Simulation summary

1. CHC(O)O/Ir(211): rev-vdW-DF2 net adsorbate charge (Bader partitioning of the electron density) -0.79 e, work function change upon adsorption at one adsorbate per 1.09 nm² 0.08 eV, largest harmonic frequency of the adsorbed species 2973 cm-1
2. NH3 adsorbate on Ru(0001) precovered with ethylcyclopentadienyl at an areal density of 1.9 nm⁻², 1.59 nm² cell: rev-vdW-DF2 net adsorbate charge (Bader partitioning of the electron density) 0.11 e, change in surface work function after adsorption -0.24 eV, largest harmonic frequency of the adsorbed species 3439 cm-1
3. HNEtMe adsorbed on bare Mo(110), coverage 0.89 per nm², intact: r²SCAN+rVV10 Bader net charge on the adsorbed molecule or its fragments -0.01 e, Φ(with adsorbate) − Φ(without adsorbate) -1.02 eV
4. TaCl5 adsorbed on bare Rh(111), coverage 1.01 per nm², intact: r²SCAN+rVV10 Bader net charge on the adsorbed molecule or its fragments -0.40 e, Φ(with adsorbate) − Φ(without adsorbate) 0.33 eV
5. H2O on the pristine trigonal α-quartz SiO2 (0001) surface closed by siloxane bridges, coverage 0.70 per nm², intact: r²SCAN+rVV10 Bader net charge on the adsorbed molecule or its fragments 0.00 e, adsorption-induced change in vacuum level, ΔE_vac 0.05 eV
6. bis(N,N'-diisopropylacetamidinato)manganese adsorbed on bare Cu(111), coverage 0.67 per nm², intact: r²SCAN+rVV10 (remark: partly dissociated, with a bond stretched by over 18%) Bader net charge on the adsorbed molecule or its fragments -0.01 e, Φ(with adsorbate) − Φ(without adsorbate) -1.53 eV, size of the Hirshfeld-partitioned spin moment on the adsorbed species 4.69 Bohr magnetons
7. aniline adsorbed on fluorinated monoclinic HfO2(001), with 7.6 bridging F per nm², coverage 0.95 per nm², intact: r²SCAN+rVV10 (remark: one of several forms of this termination; the surface is metastable, as it has a lower form) Bader net charge on the adsorbed molecule or its fragments 0.12 e, adsorption-induced change in vacuum level, ΔE_vac -0.77 eV
8. hexafluoroacetylacetone (enol) adsorbed on Si(100)-(2×1), with one Cl on each dimer atom, coverage 0.85 per nm², intact: r²SCAN+rVV10 Bader net charge on the adsorbed molecule or its fragments -0.01 e, adsorption-induced change in vacuum level, ΔE_vac -0.07 eV